Calculated properties

Ni segregated at the Σ9 (114)[1-10] symmetric tilt grain boundary in bcc Mo, most stable site, solute coverage of 1 atom per 0.84 nm² by r2SCAN -> shortest Ni-Mo distance from the solute 2.46 Å, Ni solute charge from Bader analysis -0.76 e, nickel solute atomic volume from Voronoi analysis 13.9 Å^3